Simulation summary

bond scission of adsorbed HN(CH3)2 that gives CH3NHCH2* and H* on ruthenium (0001) by optB88-vdW//rev-vdW-DF2 (remark: the same calculation in rev-vdW-DF2 missed its lab check) => activation barrier relative to the adsorbed reactant 0.75 eV, transition-state energy relative to the gas-phase reactant -0.69 eV